DFT results

formula  system  method  intrinsic atomic orbital (IAO) charge of the W atom [e]  intrinsic atomic orbital charge on the phenolate ligand [e]  average IAO charge per hydroxide ligand [e]  mean intrinsic atomic orbital (IAO) charge per oxo group [e]  net atomic charge of the most positive H from IAO population analysis [e]
aqueous [WO2(C6H5O)(OH)2]⁻ ion  trigonal bipyramidal, singlet, ligand bound by 1 phenolic O; ligand, in any protonation state: phenolate  ωB97M-V/SMD//B3LYP-D4 with no outer waters  2.09  -0.52  -0.49  -0.79  0.402